When the etch step (*O)3Si(OSi(CH3)3) + H2O(g) → (*O)2Si(OH)(OSi(CH3)3) + *OH (H2O breaking the Si-O back bond) on amorphous SiO2 carrying 2.1 O-bound trimethylsilyl groups and 2.1 OH on each square nanometer (at the Si that starts bonded to O at 1.59, O at 1.61, O at 1.65 and O at 1.65 Å, whose 1.65 Å bond breaks, 1.45 nm² cell) is calculated with transition-state theory on RPBE//r²SCAN+rVV10 (remark: r2SCAN+rVV10 missed its lab check on barriers; one patch of a glass that a learned potential made; one site of one small amorphous model), the log10 reaction rate (s⁻¹ per free site, from gas, 1 Torr, 25 °C) is -14.6, the log10 reaction rate (s⁻¹ per free site, from gas, 1 Torr, 250 °C) is -7.7 and the log10 reaction rate (s⁻¹ per free site, from gas, 1 Torr, 600 °C) is -4.0. When a single Au adatom on Cu(100) under 3% of biaxial tension is calculated with transition-state theory on RPBE with r²SCAN+rVV10's prefactor (remark: not checked against measurements), the Γ_hop per path in the easiest direction at 25 °C is 5300 s⁻¹, the Γ_hop per path in the easiest direction at 100 °C is 280000 s⁻¹, the Γ_hop per path in the easiest direction at 250 °C is 2.7e+07 s⁻¹ and the Γ_hop per path in the easiest direction at 400 °C is 3.3e+08 s⁻¹. We ran HSE06+D3(BJ) on a Mo vacancy near the interface of h-BN on monolayer MoS2 (3.1 Å into the monolayer MoS2 from interface 2, at a site bonded to 6 S) (remark: one site in one model; includes a wider rearrangement of the stack; the carrier is trapped on other atoms nearby; not converged with the cell's size; a broken-symmetry spin state; this method missed its lab check) and found that its configuration-coordinate difference ΔQ between the 0 and -1 charge states is 0.7 amu^½ Å. We ran r2SCAN meta-GGA on NbSi2 [P6222] (C40 structure, in shear on (0001) along [01-10], other stresses relaxed) and found that its change in volume when sheared to 19.7% strain is 0.9 %, its change in volume when sheared to 20.4% strain is 1.0 %, its change in volume when sheared to 21% strain is 1.1 %, its change in volume when sheared to 21.4% strain is 1.2 %, its change in volume when sheared to 21.9% strain is 1.2 % and its change in volume when sheared to 22.8% strain is 1.5 %. We ran RPBE on a threefold-coordinated Ge with two Si and one Ge neighbours and an unpaired dangling bond, near SiO2 on relaxed Si0.25Ge0.75(001) (0.9 Å into the Si0.25Ge0.75 from interface 1, total charge 0, reaction: Ge-H + H2O → Ge-OH + H2) (remark: one path at one site in one model; an end point may not be fully relaxed; the reactants have a lower arrangement; not checked against measurements) and found that its forward activation energy is 1.58 eV. We ran a collision-limit estimate on CCSD(T)//PBE0-D3(BJ) on the gas-phase reaction Mo(CO)5(PF3) → Mo(CO)5 + PF3 (remark: not checked against measurements) and found that its upper limit of log10 k∞ (k∞ in s⁻¹) at 200 °C is 0.9, its upper limit of log10 k∞ (k∞ in s⁻¹) at 300 °C is 4.1 and its upper limit of log10 k∞ (k∞ in s⁻¹) at 400 °C is 6.2. We ran r²SCAN on HSE06 geometries on the Y(Zr)-F(O) complex in zircon (ZrSiO4) (charge +1, spin 1/2, about C1 symmetry, nucleus: Si with 4 O at 1.60 to 1.67 Å, 1.67 Å from the atom with the most spin) (remark: the isotropic part lacks core polarization) and found that its isotropic ²⁹Si hyperfine parameter A_iso is 20.2 MHz and its anisotropic HF interaction constant b for ²⁹Si (defined by A∥ = a + 2b) is -0.44 MHz. When a C atom (bonded to N and 3 C; one of 2 alike) of intact adsorbed W(NtBu)2(NMe2)2 on bare cubic TaN(100), distorted (coverage 0.65 per nm²) is calculated with PBEsol ΔSCF on r²SCAN+rVV10 geometries (remark: not checked against measurements; the thin slab distorts; the surface is metastable, as it has a lower form; the slab is probably too thin, so it may be 0.4 eV off; at best metastable, as a reacted form is lower; a bond of the surface opens; the hole is probably overscreened in this small cell; a charge-transfer final state, so the main line may lie higher), the core-level C 1s binding-energy shift (relative to C bonded to N and 3 C in gaseous W(NtBu)2(NMe2)2, after adding the adsorbate-free surface's work function) is -0.80 eV.